{"compound": "intermetallic Al2La", "space_group": "Fd-3m", "system": "interstitial C (C_{i})", "method": "LAK + defect scattering theory", "remark": "not checked against measurements", "dilute-limit defect resistivity per at.% [μΩ cm per at.%]": 34.1}
{"compound": "iron", "space_group": "Im-3m", "system": "H hopping between interstitial positions, FM, at the highest saddle point for 3D diffusion, H coordinated by 5 Fe", "method": "RPBE", "d_min(H-Fe) [angstrom]": 1.62, "d(H–nearest ideal Fe site) [angstrom]": 1.48, "hydrogen hopping distance [angstrom]": 1.01}
{"compound": "CoCp(CO)2 adsorbed on bare monoclinic ZrO2(-111)", "system": "non-dissociative adsorption, θ = 0.75 nm⁻²", "method": "r2SCAN+rVV10", "distortion energy of the surface on adsorption [eV]": 1.77, "energy cost of distorting the adsorbate from its free geometry to its adsorbed geometry [eV]": 2.13, "adsorbate-surface interaction energy relative to the deformed fragments [eV]": -5.43, "non-local dispersion part of the adsorption energy [eV]": -0.64}
{"compound": "silicon-I", "system": "substitutional Rh atom (RhSi), charge 0, spin 1/2, about C3v symmetry, nucleus: Si with 4 Si at 2.35 to 2.36 Å, 7.79 Å from the atom with the most spin, mean of 3 alike", "method": "hybrid DFT (HSE06)", "remark": "sensitive to the k-mesh; the isotropic part lacks core polarization", "²⁹Si A-tensor principal component of least magnitude [MHz]": -9.80, "middle principal silicon-29 HFC value by magnitude [MHz]": -10.1, "silicon-29 hyperfine interaction along the principal axis of strongest coupling [MHz]": -15.4}
{"compound": "wurtzite AlN co-doped with Mg (16.7% of cation sites) and Si (16.7% of cation sites)", "system": "(0001) film, -3% epitaxial strain, one Al32Mg8Si8N48 SQS supercell, single-domain state", "method": "r2SCAN+rVV10", "remark": "this method missed its lab check", "clamped-film piezoelectric coefficient d33,f along the film normal [pm/V]": 2.17}
{"compound": "gaseous GaBr2I", "system": "name: dibromoiodogallium", "method": "ωB97M-V//ωB97X-D3(BJ)", "contribution of iodine 5p atomic orbitals to the molecular orbital that loses an electron on vertical ionization [%]": 90, "contribution of bromine 4p atomic orbitals to the molecular orbital that loses an electron on vertical ionization [%]": 8, "hole-orbital RMS radius (vertical ionisation) [angstrom]": 1.8}
{"compound": "gas-phase reaction Sn(OtBu)4 + H2S → Sn(OtBu)3(SH) + tBuOH", "method": "PBE0-D3(BJ)", "remark": "not checked against measurements", "enthalpy of reaction at 298 K [kJ/mol]": -32.5, "ΔS of reaction at T = 298 K and p = 1 bar [J/(mol K)]": 49}
{"compound": "copper adatom on palladium (111)", "method": "transition-state theory on PBEsol", "remark": "the same calculation in r2SCAN+rVV10 missed its lab check on barriers", "single-path hopping rate in the most favourable direction at 25 °C [s⁻¹]": 1.5e+10, "single-path hopping rate in the most favourable direction at 100 °C [s⁻¹]": 4e+10}
{"compound": "gas-phase ligand-exchange reaction TiI4 + SiH3N(CH3)2 → Ti(N(CH3)2)I3 + SiH3I", "method": "PBE0-D3(BJ)//ωB97X-D3(BJ)", "remark": "not checked against measurements", "activation enthalpy at 298 K relative to the separated reactants on the singlet surface [kJ/mol]": 43.5}
{"compound": "amorphous InGaZnO4 of low density (4.75 g/cm³)", "system": "In atom (neighbours O at 2.08, 2.08, 2.13, 2.15 and 2.52 Å; nearest metal Ga at 3.14 Å; 2.33 Å from the defect) at an O vacancy (charge +1; the missing O was bonded to 2 In and 1 Ga; nearest metals Ga at 1.7 Å, In at 2.3 Å, In at 2.3 Å, Ga at 3.3 Å and Zn at 3.3 Å)", "method": "DFT (r2SCAN)", "remark": "a learned potential made the glass; this form is never the stable one in HSE06", "s-channel spin population in the atom's projector augmented-wave sphere [electrons]": 0.012, "p spin population ρp inside the atom's PAW sphere [electrons]": 0.003, "d-orbital spin population in the atom's PAW sphere [electrons]": 0.001}
{"compound": "low quartz (silicon dioxide)", "system": "C-for-O substitution adjacent to a Ge-for-Si substitution (CO–GeSi), charge 0, C1 symmetry, local vibrational mode: the only one, an asymmetric Si-C-Ge stretch, in a phonon gap", "method": "PBEsol at r2SCAN's lattice", "remark": "its lab check passed, but had no case like this", "vibrational frequency in the harmonic approximation [cm⁻¹]": 1010}
{"compound": "amorphous Al2O3 with 7.2 OH per nm²", "system": "reaction O-H* + SiH4 → O-SiH3* + H2, 1.11 nm² cell, gas at 10 Pa", "method": "transition-state theory on optB88-vdW//r2SCAN+rVV10", "remark": "r2SCAN+rVV10 missed its lab check on sticking probabilities; a higher saddle may lie on the way; an unconfirmed saddle; an upper limit; from a constrained structure, not a true saddle; one patch of a glass that a learned potential made; other bonds change too; the slab has a lower form", "decadic logarithm of the reverse reaction rate constant, k in s⁻¹, at 250 °C": 0.4, "log10 of the reactive uptake coefficient at 250 °C": -6.4}
{"compound": "aqueous conversion of [Sn(HO2)(OH)4(H2O)]⁻ (octahedral, singlet, ligand bound by 1 O, protonated at O) to [Sn(H2O2)(OH)5]⁻ (octahedral, singlet, ligand bound by 1 OH, protonated at O and coordinated O)", "system": "balanced by liquid water; ligand, in any protonation state: peroxide", "method": "LC-ωPBE-D3(BJ)/SMD//B3LYP-D4 with no outer waters", "remark": "not checked against measurements", "standard-state Gibbs free energy change (25 °C) [kJ/mol]": 6.6}
{"compound": "non-crystalline In-Zn oxide of metal composition In:Zn = 1:3", "system": "O atom (bonded to 4 Zn; 3.35 Å from the defect) at an O vacancy holding one H (charge +1; as H on metal; the missing O was bonded to 1 In and 3 Zn; nearest metals Zn at 1.7 Å, In at 2.1 Å, Zn at 2.2 Å, Zn at 2.5 Å and Zn at 3.1 Å)", "method": "LAK on r2SCAN geometries", "remark": "such values missed their lab check; a learned potential made the glass", "C_Q(¹⁷O) [MHz]": -2.16}
{"compound": "bare Cu(111)", "system": "butylamine adsorbed, 0.88 nm² cell", "method": "r2SCAN+rVV10", "Δμz of the cell on adsorption, with z along the outward normal and positive meaning positive end outward [e Å]": 0.61, "adsorption-induced change in work function, ΔW [eV]": -1.24, "zero-point energy correction to the adsorption energy [eV]": 0.03, "molar entropy of adsorption (harmonic) at 250 °C and 1 bar [J/(mol K)]": -177}
{"compound": "Pt(001)/P4mm-PbTiO3(001)/Pt(001) junction in short circuit", "system": "17 cation planes thick, ending in TiO2, fcc Pt strained to fit the film, abrupt single-domain model, with Zr in place of all the outermost cations at its top interface, polarized toward the top interface", "method": "LDA on r2SCAN+rVV10 geometries", "remark": "not checked against measurements; a band edge is near the Fermi level in r2SCAN+rVV10, so carriers may spill into the film", "internal electric field along the film normal (positive along the polarization) [MV/cm]": 2.0}
{"compound": "reaction TiCpCl2* → TiCpCl* + Cl* on N/Ti-terminated TiN(100)", "method": "rev-vdW-DF2", "transition-state Ti–Cl bond length for the bond being broken [angstrom]": 3.53, "magnitude of the TS imaginary frequency with the slab atoms held fixed [cm⁻¹]": 56, "net Bader charge of the adsorbate at the transition state [e]": -0.51, "ZPVE correction to the forward barrier height [eV]": -0.02}
{"compound": "an isolated pair of neutral F and Tl atoms", "system": "lowest electronic state found, spin-unrestricted", "method": "scalar-relativistic r2SCAN", "expectation value of S² at a separation of 0.6 Å": 2.00, "expectation value of S² at a separation of 0.7 Å": 2.01, "expectation value of S² at a separation of 0.8 Å": 2.01, "expectation value of S² at a separation of 0.9 Å": 2.01, "expectation value of S² at a separation of 1 Å": 2.01, "expectation value of S² at a separation of 1.1 Å": 2.00}
{"compound": "Zn single atom on a free-standing 1H-MoS2 monolayer with a single O-for-S substitution in the top S layer", "system": "relaxed adsorption geometry, approach from above", "method": "r2SCAN+rVV10", "remark": "this method missed its lab check", "z − z_mid, with z_mid the mid-plane of the sheet [angstrom]": 3.37}
{"compound": "CH on Al/Ni-terminated NiAl(110)", "method": "rev-vdW-DF2", "remark": "this method missed its lab check", "ΔE_form (ref. CH4(g) and H2(g)) [eV]": 1.44}
{"compound": "O interstitial near the o-HfO2(100)/a-SiO2 interface", "system": "1.3 Å into the amorphous SiO2 from interface 1, bonded to 1 O + 1 Si at charge 0, bonded to 1 Hf + 1 Si at charge -2", "method": "DFT (r2SCAN)", "remark": "one site in one model; a metastable level in HSE06; the same calculation in HSE06 missed its lab check", "(0/-1) charge transition level above the VBM of orthorhombic HfO2 [eV]": 1.73, "(-1/-2) charge transition level above the VBM of orthorhombic HfO2 [eV]": 0.81}
{"compound": "wurtzite Al0.67Sc0.33N co-doped with Mg (2.08% of cation sites) and Ti (2.08% of cation sites)", "system": "zero stress, one Al30Sc16TiMgN48 special quasirandom structure (SQS)", "method": "hybrid DFT (HSE06)", "longitudinal wave velocity along the c axis at constant electric displacement [km/s]": 8.68}
{"compound": "isolated N⁰–Na⁰ atom pair", "system": "lowest-energy state found, zero impact parameter, as a function of c.m. collision energy", "method": "scalar-relativistic MP2", "remark": "not checked against measurements", "turning-point distance for a collision energy of 1 eV [angstrom]": 1.640, "turning-point distance for a collision energy of 3 eV [angstrom]": 1.487, "turning-point distance for a collision energy of 10 eV [angstrom]": 1.196, "turning-point distance for a collision energy of 30 eV [angstrom]": 0.896, "turning-point distance for a collision energy of 100 eV [angstrom]": 0.639, "turning-point distance for a collision energy of 300 eV [angstrom]": 0.452}
{"compound": "tungsten disilicide", "space_group": "I4/mmm", "system": "glide on (110) with slip vector 1/2[1-11], interplanar spacing at the slip plane 2.34 Å, 3% tensile strain normal to the slip plane, work against the constant normal stress included", "method": "RPBE on r2SCAN geometries", "remark": "not checked against measurements", "unstable SFE with out-of-plane relaxation only [mJ/m²]": 1660}